crystal & symmetry & case & functional & remark & result & measured \\
\hline
tetragonal SrMgSi & P4/nmm & - & PBEsol & - & lowest optical phonon at the zone centre (negative if imaginary) 99.49 cm⁻¹ & - \\
Ge3Si & P3m1 & +1.5% biaxial strain in the (0001) plane, other dimensions held & LDA & - & lowest optical phonon at the zone centre (negative if imaginary) 53.41 cm⁻¹ & - \\
alpha-WO₃ & P4/nmm & - & PET-MAD-S 1.6 (machine-learned potential) & - & lowest optical phonon at the zone centre (negative if imaginary) -120.7 cm⁻¹ & - \\
monoclinic Ta₂Ru₂PtCo₃ & C2/m & - & MACE-MPA-0 (machine-learned potential) & - & lowest optical phonon at the zone centre (negative if imaginary) 39.45 cm⁻¹ & - \\
macedonite (PbTiO₃) & - & - & PBEsol & - & lowest optical phonon at the zone centre (negative if imaginary) 89.30 cm⁻¹; mean electronic relative permittivity 7.189; long-wavelength refractive index (mean over directions) 2.681; birefringence (extraordinary less ordinary index) -0.111 & electronic permittivity 6.25, refractive index 2.668 (ceramic, at 633 nm) \\
InGa4AlAs6 & P3m1 & - & PET-MAD-S 1.6 (machine-learned potential) & - & lowest optical phonon at the zone centre (negative if imaginary) 34.40 cm⁻¹ & - \\
rhombohedral ordered Sc₀.₅In₀.₅N & R3̄m & - & optB88-vdW & - & lowest optical phonon at the zone centre (negative if imaginary) 130.9 cm⁻¹ & - \\
tetragonal Ca₂FeTaO₆ & P4/mmm & - & SevenNet-0 (machine-learned potential) & - & lowest optical phonon at the zone centre (negative if imaginary) -81.31 cm⁻¹ & - \\
Ga2TeSe & - & sheet, +3% biaxial strain in its plane & PBEsol & - & lowest optical phonon at the zone centre (negative if imaginary) 47.70 cm⁻¹ & - \\
trigonal ordered CdSe₀.₅Te₀.₅ & P3m1 & - & PBE & - & lowest optical phonon at the zone centre (negative if imaginary) 30.81 cm⁻¹ & - \\
rhombohedral ordered In₀.₂Ga₀.₄Al₀.₄P & R3m & - & PET-OMat-S (machine-learned potential) & - & lowest optical phonon at the zone centre (negative if imaginary) 48.21 cm⁻¹ & - \\
w-BN & P63mc & - & SevenNet-l3i5 (machine-learned potential) & - & lowest optical phonon at the zone centre (negative if imaginary) 429.4 cm⁻¹ & - \\
NaLaS2 & R-3m & - & PBE & doubtful & lowest optical phonon at the zone centre (negative if imaginary) 135.0 cm⁻¹ & - \\
rhombohedral ZnSiN₂ & R3m & - & LDA & - & lowest optical phonon at the zone centre (negative if imaginary) 162.8 cm⁻¹ & - \\
rhombohedral GaS & R3̄m & +2.4% biaxial strain in the (0001) plane & LDA & - & lowest optical phonon at the zone centre (negative if imaginary) 72.89 cm⁻¹ & - \\
hexagonal Ni & P6₃/mmc & - & PBEsol & - & lowest optical phonon at the zone centre (negative if imaginary) 104.7 cm⁻¹ & - \\
orthorhombic Ti₂HfCN₂ & Immm & - & PET-OMat-S (machine-learned potential) & - & lowest optical phonon at the zone centre (negative if imaginary) 176.2 cm⁻¹ & - \\
TiMoSe2 & P-3m1 & - & PET-OMat-S (machine-learned potential) & - & lowest optical phonon at the zone centre (negative if imaginary) 142.3 cm⁻¹ & - \\
tetragonal Mn₃Ru₃In₂C₂ & P4̄m2 & - & MACE-MPA-0 (machine-learned potential) & - & lowest optical phonon at the zone centre (negative if imaginary) 72.09 cm⁻¹ & - \\
hexagonal TiSiC₂ & P6₃mc & -4.5% uniaxial strain along [1-100] & PBE & - & lowest optical phonon at the zone centre (negative if imaginary) 81.86 cm⁻¹ & - \\
tetragonal RuAl₂ & I4/mmm & -1.5% uniaxial strain along [100] & PBEsol & - & lowest optical phonon at the zone centre (negative if imaginary) 254.0 cm⁻¹ & - \\
ReTe₂ & - & 2D form, on the lattice of WTe2 & CHGNet 0.3.0 (machine-learned potential) & - & lowest optical phonon at the zone centre (negative if imaginary) 98.37 cm⁻¹ & - \\
hexagonal ordered Si₀.₅Sn₀.₅ & P6₃mc & +0.5% biaxial strain in the (0001) plane & TPSS & - & lowest optical phonon at the zone centre (negative if imaginary) 43.74 cm⁻¹ & - \\
tetragonal TaWS₈ & P422 & - & PBE & - & lowest optical phonon at the zone centre (negative if imaginary) -115.6 cm⁻¹ & - \\